compound  case  method  remark  vacuum level on the side the polarization points toward minus that on the opposite side [eV]
free-standing (011) slab of polar orthorhombic (Pca21) Hf0.5Zr0.5O2 with 8 cation layers  c as the polar axis, Hf and Zr alternating plane by plane, each face of the 37 Å² slab cell carrying 3 × (NH instead of O)  HSE06 on r2SCAN+rVV10 geometries  not checked against measurements; it may have no barrier to the lower form; sensitive to the arrangement of H; only metastable  -0.69